First-principles data

the reaction CHCCHCCHO* → CHCCHCCO* + H* on Rh(100) was studied in harmonic transition-state theory on RPBE//rev-vdW-DF2, where its log10 of the forward rate constant in s⁻¹ (200 °C) equals 8.7, its log10 of the forward rate constant in s⁻¹ (300 °C) equals 9.7, its log10 of the forward rate constant in s⁻¹ (400 °C) equals 10.3 and its log10 of the backward rate constant in s⁻¹ (300 °C, per site at unit coverages) equals 5.6.
the dissociation of adsorbed CHCCHCHCCH2C into adsorbed CCH2CCHCHCC and H on Ir(100) was studied in harmonic transition-state theory on RPBE//rev-vdW-DF2, where its log10 of the forward rate constant in s⁻¹ (200 °C) equals 3.4, its log10 of the forward rate constant in s⁻¹ (300 °C) equals 5.1, its log10 of the forward rate constant in s⁻¹ (400 °C) equals 6.4 and its log10 of the backward rate constant in s⁻¹ (300 °C, per site at unit coverages) equals 6.9.